Calculated properties

| formula | space group | system | functional | average nearest-neighbor outward relaxation at the defect site [Å] | maximum displacement of a host atom from its unrelaxed position [Å] |
|---|---|---|---|---|---|
| orthorhombic PtRu3 | Imm2, no. 44 | neutral Ru-on-Pt antisite defect (Ru_Pt), 36-site supercell | DFT (r2SCAN) | -0.027 | 0.037 |
| monoclinic GeSi2 | Pm, no. 6 | neutral Ge vacancy (V_Ge) (site 4 of 4), 24-site supercell | DFT-PBE | -0.070 | 0.294 |
| tetragonal TiBaO3 | - | neutral Ti vacancy (V_Ti), 30-site supercell | DFT-PBE | 0.232 | 0.447 |
| trigonal WNbSSe3 | P3m1, no. 156 | neutral Se-on-S antisite defect (Se_S), 24-site supercell | r2SCAN+D3(BJ) | 0.080 | 0.091 |
| rhombohedral MgCaLi4Si2 | R3m, no. 160 | neutral Mg vacancy (V_Mg), 32-site supercell | DFT-PBEsol | -0.165 | 1.345 |
| trigonal MnZr6Te2 | P31m, no. 157 | neutral Mn-on-Zr antisite defect (Mn_Zr) (13-fold site), 27-site supercell | DFT-PBE | -0.032 | 0.136 |
| HfTaN2 | P-6m2 | neutral N vacancy, 36-atom cell | DFT-PBE | 0.000 | 0.073 |
| tetragonal NiPtFe6 | P4/mmm, no. 123 | neutral Fe vacancy (V_Fe) (next to 8 Fe), 32-site supercell | DFT-PBE | -0.085 | 0.085 |
| tetragonal Sc4YN5 | I4/mmm, no. 139 | neutral Y vacancy (V_Y), 50-site supercell | DFT (r2SCAN) | 0.123 | 0.132 |
| rhombohedral InGaAsBi | R3m, no. 160 | neutral As-on-Bi antisite defect (As_Bi), 28-site supercell | DFT-PBEsol | -0.198 | 0.204 |
| CuPt-ordered InAlP2 | R3m | neutral In vacancy, 28-atom cell | DFT-PBE | -0.243 | 0.387 |
| rhombohedral ZrZnO3 | R3c, no. 161 | neutral Zr vacancy (V_Zr), 40-site supercell | DFT-PBEsol | 0.201 | 0.463 |
| tetragonal Sr5Si2Se | P4/mmm, no. 123 | neutral Si vacancy (V_Si), 32-site supercell | DFT-PBEsol | 0.219 | 0.476 |
| tetragonal Ga4P2SbAs | I-4, no. 82 | neutral Ga-on-As antisite defect (Ga_As), 40-site supercell | DFT (r2SCAN) | -0.010 | 0.154 |
| trigonal Zn2SSe | P3m1, no. 156 | neutral Zn vacancy (V_Zn) (site 1 of 6), 36-site supercell | DFT-PBEsol | -0.203 | 0.226 |
| tetragonal Zr3HfO8 | P-4m2, no. 115 | neutral Zr vacancy (V_Zr) (site 1 of 2), 48-site supercell | DFT-PBEsol | 0.076 | 0.182 |